Calculated properties

Calculations on CsH₂F₃ in #19 with r²SCAN yield a n(Cs 5p) per atom summed over filled states of 6.0, a cesium 5p band centre (filled states only, valence band top at zero) of -3.67 eV, a n(H 1s) per atom summed over filled states of 0.3, a hydrogen 1s band centre (filled states only, valence band top at zero) of -4.90 eV, a n(F 2p) per atom summed over filled states of 5.7 and a fluorine 2p band centre (filled states only, valence band top at zero) of -1.12 eV.

With r²SCAN shifted to the HSE06 gap + SOC, we obtain for WMo2Te2Se4 in P3m1 an ordinary index no at 589 nm (E ⊥ c) of 4.63 and a real part of the refractive index for E ∥ c at 589 nm of 3.47.

Calculations on V₆RhSi in #200 with r²SCAN yield a bulk modulus of 218 GPa.

Calculations on Ba₄Rh₃O₁₀ in #14 with HSE yield a largest magnitude of the magnetisation integrated over one Rh-centred atomic sphere of 0.57 μ_B and a largest magnitude of the magnetisation integrated over one O-centred atomic sphere of 0.15 μ_B.